According to DFT-r2SCAN, Re_Ge in zinc-blende GeSi (modeled as ordered, charge state q = -1) has an off-centre shift of rhenium relative to the lattice site of 0.00 angstrom.
At the DFT-r2SCAN level, Re_Ge in Ge (charge state -1) shows an off-centre shift of rhenium relative to the lattice site of 0.00 angstrom.